Simulation summary

* orthorhombic WRuAg2 (Cmcm): PBEsol+DMFT largest local d moment surviving at long times in the paramagnet 0.070 Bohr magnetons, highest instantaneous on-site magnetic moment of the d electrons 1.517 Bohr magnetons, quasiparticle mass enhancement 1.049
* orthorhombic YCu3Si2 (Cmmm): PBEsol ρ(300 K) 14 μΩ·cm